[G0W0@r²SCAN + r²SCAN+rVV10 relaxation energies] GeAsSe (Pnna), interstitial Si (remark: a lower state may be missing; the guest may have taken a host atom's site; not converged with the cell's size; not checked against measurements): (0/+) donor level above the valence band = 1.08 eV
[r2SCAN] Sn-substituted SiGe (F-43m, Ge-site dopant fraction 6.25%, dopant concentration 1.5×10²¹ cm⁻³), ordered alloy supercell, periodic charge-neutral doping, pristine r2SCAN lattice constants, SOC not included (remark: not checked against measurements): CBM-referenced L-valley energy of the dopant-free host = 0.421 eV, Δ(EL − Ec) of the L conduction valley on doping = 0.051 eV
[r²SCAN+rVV10] initially bare TiN(100), after replacing 5.6 N per nm² by 2 O each, 0.71 nm² cell (remark: a rebuilt layer, which a real surface needn't reach; from a provisional projection): back-bond strength as mean ICOHP before modification, Ti–N bonds that stay intact at surface Ti bonding to 1 added O = -3.19 eV, post-modification mean ICOHP of surviving back bonds to N at surface Ti bonded to 1 added O = -3.17 eV
[transition-state theory on rev-vdW-DF2//r²SCAN+rVV10] amorphous HfO₂ with 6.7 OH/nm², tricarbonyl(trimethylenemethane)ruthenium adsorbed on a full inhibitor layer of 3-hexyne (bound by hexyne + H* → C6H11*; 2.5 per nm²), less one molecule per cell,, 1.19 nm² surface unit cell (remark: not checked against measurements; one patch of a glass that a learned potential made; with estimated vibrations): molecular desorption activation energy from the local Arrhenius slope at 250 °C = 0.57 eV, 150 °C rate constant for desorption as the intact molecule, as log10(k/s⁻¹) = 10.7, 250 °C rate constant for desorption as the intact molecule, as log10(k/s⁻¹) = 12.0, 350 °C rate constant for desorption as the intact molecule, as log10(k/s⁻¹) = 12.9